Computed values

compound  case  theory  remark  electron affinity χ [eV]
SbOBr  two-dimensional (2D) nanosheet  DFT (PBE)  -  4.6
SnO  sheet  WC  -  2.3
MnCdCl₄  two-dimensional (2D) nanosheet, +2.4% in-plane biaxial strain  hybrid DFT (HSE06)  -  3.3
SnPS₃  two-dimensional (2D) nanosheet  DFT (PBE)  -  4.2
Bi2Sc2SeTe5  sheet  hybrid DFT (HSE06)  doubtful  4.0
WMoS2Se2  sheet, +2.25% biaxial strain in its plane  DFT (PBE)  -  4.2
WSeTe  two-dimensional (2D) nanosheet  DFT (PBEsol)  doubtful  3.9
PbSeO3  sheet, +1.5% biaxial strain in its plane  DFT (PBEsol)  -  2.3
PtSnS₄  two-dimensional (2D) nanosheet, -1% in-plane biaxial strain  HSE06@PBE  -  4.6
SnS₂  two-dimensional (2D) nanosheet, +2% in-plane biaxial strain  DFT (PBE)  -  5.3
Sn₃HfS₈  two-dimensional (2D) nanosheet, +2% in-plane biaxial strain  HSE06@PBE  -  5.6
FeScCl₆  two-dimensional (2D) nanosheet, +1% in-plane biaxial strain  DFT (PBE)  -  6.5
PbO  two-dimensional (2D) nanosheet  rev-vdW-DF2  -  2.1
Sc₃BiSe₃Te₃  two-dimensional (2D) nanosheet  DFT (PBEsol)  doubtful  4.9
ordered BiBr₁.₅I₁.₅  two-dimensional (2D) nanosheet, +4.8% in-plane uniaxial strain perpendicular to the shortest lattice vector, other dimensions fixed  PW91  doubtful  4.3
CoBr₂  two-dimensional (2D) nanosheet, -1.5% in-plane biaxial strain  DFT (PBE)  -  5.2
GeSb₂Te₄  two-dimensional (2D) nanosheet  rev-vdW-DF2  doubtful  4.9
PbBr₂  two-dimensional (2D) nanosheet  DFT (r2SCAN)  -  4.1
ZrPI  two-dimensional (2D) nanosheet  DFT (LDA)  doubtful  4.9
ordered PbS₀.₅Se₀.₅  two-dimensional (2D) nanosheet, uniaxially strained in-plane by +1%, normal to a shortest lattice vector  DFT (PBEsol)  doubtful  3.1
PdTe₂  two-dimensional (2D) nanosheet, +2% in-plane biaxial strain  optB88-vdW  -  4.1
Bi₃SbSe₆  two-dimensional (2D) nanosheet  rSCAN  doubtful  5.1
HfS₂  two-dimensional (2D) nanosheet, uniaxially strained by +4% along a shortest lattice vector  DFT (PBEsol)  -  5.1
MoS₃  two-dimensional (2D) nanosheet  HSE06@PBE  -  4.9
ordered GaSe₀.₅S₀.₅  two-dimensional (2D) nanosheet, +1% in-plane biaxial strain  DFT (PBE)  doubtful  4.0
BiSbSe₂Te  two-dimensional (2D) nanosheet, uniaxially strained by +4% along a shortest lattice vector, transverse dimensions unchanged  hybrid DFT (HSE06)  doubtful  4.9
InGaS2  sheet, -3% biaxial strain in its plane  PW91  doubtful  4.1
MoTe2  sheet, +2.4% uniaxial strain along a shortest lattice vector  DFT (PBE)  -  3.9
GeBi2Te4  sheet, -0.5% biaxial strain in its plane  DFT (PBEsol)  doubtful  4.2
SnMg₂Br₆  two-dimensional (2D) nanosheet, -1.5% in-plane biaxial strain  DFT (PBE)  -  3.4
ordered W₀.₅Mo₀.₅S₂  two-dimensional (2D) nanosheet  DFT (PBEsol)  -  4.2
InTe  two-dimensional (2D) nanosheet  HSE03  -  3.9